Calculated properties

With rev-vdW-DF2//r2SCAN+rVV10, we obtain for initially clean Al(110) after adsorption of 13.3 H atoms per nm² (0.90 nm² surface cell) (remark: a rebuilt layer, which a real surface needn't reach; r2SCAN+rVV10 missed its lab check on level shifts) an electron work function of 4.62 eV and a change in work function from the unmodified surface of 0.36 eV.